## gas-phase dissociative electron attachment e⁻ + BMe(OtBu) → BMe + OtBu⁻
CCSD(T)//ωB97X-D3(BJ) results
remark: not checked against measurements
thermochemical threshold energy at 0 K: 2.79 eV

## In-Ga-Zn oxide (amorphous, 4:2:3 metal atomic ratio), O atom (bonded to 2 In and 2 Zn; 2.80 Å from the defect) at interstitial H (charge -1; as H on metal; nearest metals Zn at 1.7 Å, Zn at 1.8 Å, In at 2.4 Å, In at 3.2 Å and Ga at 3.2 Å)
DFT (r2SCAN) results
remark: not checked against measurements; a learned potential made the glass; usually not the lowest form at this charge; includes a lasting rearrangement of the glass; without the cell's charged background, about 0.2 eV higher per unit of positive charge; with the core hole its sign may differ
initial-state O 1s binding-energy shift (relative to its element's mean in the defect-free film): 0.50 eV
initial-state O 1s binding-energy shift (relative to the same atom without the defect): 0.15 eV

## silicon (100)-(2×1) surface in which every dimer carries one OH group and one hydrogen atom (OH always on the same side of the row), reaction O-[C3H9Si]* + Ru(EtCp)2 → O-Ru(EtCp)* + [C3H9Si]EtCp (Ru(EtCp)2 = bis(ethylcyclopentadienyl)ruthenium) at a full inhibitor layer of (dimethylamino)trimethylsilane (bound by SiMe3(NMe2) + H* → SiC3H9* + C2H7N; 3.4 per nm²), simulation cell cross-section 1.18 nm²
r2SCAN+rVV10 results
remark: not checked against measurements; crowded by its periodic images; from a constrained structure, not a true saddle
activation barrier (from the adsorbed state): 6.78 eV

## MoCoB (Pnma), r2SCAN structure, axes b < a < c
PBEsol + Boltzmann transport with a constant mean free path results
remark: the same calculation in r2SCAN missed its lab check
ordinary weak-field Hall coefficient at 295 K (negative if electron-like) (field along a): 8.18 ×10⁻¹⁰ m³/C
ordinary weak-field Hall coefficient at 295 K (negative if electron-like) (field along b): 9.49 ×10⁻¹⁰ m³/C
ordinary weak-field Hall coefficient at 295 K (negative if electron-like) (field along c): 0.080 ×10⁻¹⁰ m³/C
ordinary weak-field Hall coefficient at 295 K (negative if electron-like) (averaged over directions): 5.92 ×10⁻¹⁰ m³/C